| compound | method | conduction offset (film less substrate) [eV] |
|---|---|---|
| Sr2Ta2O7(010) (Cmcm)/Bi2O2Se(103) (I4/mmm) interface | r2SCAN+rVV10 with HSE06 band edges | 1.05 |